First-principles data

| crystal | symmetry | functional | result |
|---|---|---|---|
| RuBa3KO6 | R-3c, rhombohedral | HSE06 | theoretical band-gap energy 2.88 eV |
| Zn3Rh4Nb | P4/mmm, tetragonal | r²SCAN | volume per atom 13.9 A^3/atom |
| Sc5Sb3S | P63/mcm | r²SCAN | volume scaling exponent of the magnetic moment 0.92; bulk modulus −V(∂P/∂V) 84.1 GPa |
| Sn3Pt4RhLa2 | P-4m2, tetragonal | r²SCAN | density of states at the Fermi level 0.55 per eV per atom |